Computed values

transition-state theory on rev-vdW-DF2//r2SCAN+rVV10 predicts that tricarbonyl(trimethylenemethane)ruthenium adsorbed on bare Co(0001) (0.84 nm² cell, gas at 10 Pa) (remark: this method missed its lab check on desorption; the adsorbed molecule has a nearly broken bond) has a log10 of the equilibrium fractional coverage by the intact molecule, ignoring reactions (250 °C) of 0.0.

r2SCAN+rVV10 gives Sc-substituted wurtzite AlN (16.7% cation-site substitution) ((0001)-oriented film at -2% biaxial strain, single Al40Sc8N48 special quasirandom structure, monodomain) (remark: not checked against measurements) a piezoelectric constant e33 of 1.46 C/m², a piezoelectric constant e31 of -0.76 C/m², a piezoelectric constant e15 of -0.44 C/m² and a piezoelectric constant e31,f of a clamped film of -1.31 C/m².

RPBE gives the bcc Mo Σ19 (116)[1-10] symmetric tilt grain boundary containing O (1 solute atom per 0.61 nm²) (remark: only its sign in r2SCAN was checked against measurements) a Rice-Wang change in the work of separation per solute atom (negative if embrittling) (solute at its most stable site on either fracture surface) of -1.52 eV.

ωB97M-V/C-PCM//B3LYP-D4 with no outer waters predicts that the ligand substitution [Ni(CH2N5)(H2O)5]⁺ + CH2N5⁻ → [Ni(CH2N5)2(H2O)4] + H2O in aqueous solution (ligand, in any protonation state: 5-aminotetrazolate) (remark: the same calculation in ωB97M-V/SMD missed its lab check) has a log10 of the binding constant at 25 °C of 6.9.

r2SCAN+rVV10 gives polar orthorhombic (Pca21) Hf0.5Zr0.5O2 with Sb on 12.5% of the cation sites and compensating vacancies on 3.12% of the O sites (stress-free, one quasi-random Hf14Zr14Sb4O62 cell) a volume per cation site of 34.37 Å³ and a mean polar displacement of the anions from their fluorite sites of 0.235 Å.

scalar-relativistic CCSD(T) gives an isolated pair of neutral P and Br atoms (lowest electronic state found, relative to the separate atoms) (remark: not checked against measurements) an interaction energy (0.45 Å apart) of 1432.1 eV, an interaction energy (0.5 Å apart) of 1074.8 eV, an interaction energy (0.6 Å apart) of 601.0 eV, an interaction energy (0.7 Å apart) of 355.6 eV, an interaction energy (0.8 Å apart) of 225.2 eV and an interaction energy (0.9 Å apart) of 149.3 eV.

r2SCAN meta-GGA predicts that Al on In's site at the antiphase boundary on (110) in InAs (F-43m) (after sliding sideways from the ideal structure, charge 0) has a Bader charge of Al (on the site nearest the fault plane) of 1.83 e, a distance from Al to its nearest atom (on the site nearest the fault plane) of 2.478 Å, a Bader charge of Al (far from the fault) of 2.06 e, a distance from Al to its nearest atom (far from the fault) of 2.494 Å and a relaxation volume (far from the fault) of -13.1 Å³.

DFT (PBEsol) gives Ca-doped SrZrO3 perovskite (6 Ca replacing Sr per 8 f.u.) (single SQS cell, stress σ = 0, SG P21/m, pseudocubic setting with a ≤ b ≤ c) (remark: the same calculation in r2SCAN+rVV10 missed its lab check) a soft-mode frequency along a of 93 cm-1, a soft-mode frequency along b of 104 cm-1, a soft-mode frequency along c of 187 cm-1, a soft-mode share of the ionic permittivity along a of 0.55, a soft-mode share of the ionic permittivity along b of 0.15 and a soft-mode share of the ionic permittivity along c of 0.17.

DFT (PBEsol) predicts that TiO2 (anatase, 8 f.u.) with P on 1 of the Ti sites and N on 1 of the O sites (lowest in energy of the arrangements tried, cell shape and volume relaxed, space group P1, parent anatase cell axes with a ≤ b) (remark: the same calculation in PBEsol on the r2SCAN+rVV10 structure missed its lab check) has an optical permittivity along a of 6.59, an optical permittivity along b of 5.84 and an optical permittivity along c of 5.82.

PBEsol ΔSCF on r2SCAN geometries gives the Ge_{Ga}–O_{N} complex in wurtzite GaN (charge 0, atom: Ga with 1 O at 1.89 Å and 3 N at 1.94 to 1.95 Å, 1.9 Å from the defect) (remark: such values missed their lab check, which had only other elements) a core-level Ga 2p binding-energy shift (relative to the perfect crystal) of 0.15 eV.

ωB97X-D3(BJ) gives the transition state of the gas-phase reaction RuO4 + Si(CH3)(OSiH3)3 → RuO3(OSi(OSiH3)3)(CH3) (singlet path; second reactant: a molecular model of a methyl; surface modeled: a low-k organosilicate) (remark: spin-contaminated) a Si-C distance (breaking bond) of 2.12 Å, a Si-C Mayer bond order (breaking bond) of 0.51, a Ru-C distance (forming bond) of 2.38 Å, a Ru-C Mayer bond order (forming bond) of 0.60, a Si-O distance (forming bond) of 1.81 Å and a Si-O Mayer bond order (forming bond) of 0.71.

CCSD(T)//ωB97X-D3(BJ) gives the gas-phase dissociative ionization e⁻ + MeCN → CH2CN⁺ + H + 2 e⁻ (parent molecule: acetonitrile) a thermochemical threshold energy at 0 K of 14.34 eV.